DFT results

cubic antiperovskite Ni₃CuN; r2SCAN; maximum magnetic moment on an individual atom: 0.31 μ_B; magnetization: 0.23 T; absolute value of the spin polarization at EF: 43 %; ferromagnetic stabilization energy relative to the lowest competing magnetic order: 9 meV per magnetic atom
monoclinic LiVTe₂ (No. 12); r2SCAN+rVV10; maximum magnetic moment on an individual atom: 2.12 μ_B; magnetization: 0.26 T; absolute value of the spin polarization at EF: 81 %; ferromagnetic stabilization energy relative to the lowest competing magnetic order: 8 meV per magnetic atom